Calculated properties

## Na3Fe3PdO8 (space group R-3m)
PBE results
remark: not the ground state; doubtful: the cells may be in different spin or electronic states, so their differences needn't come from the stated change
enthalpy of formation: -1.37 eV per atom